Cs2LiGaI6 (Imm2) by r2SCAN+rVV10 → formation enthalpy -1.19 eV per atom
Nb6C (C2/m) by r2SCAN → formation enthalpy -0.22 eV per atom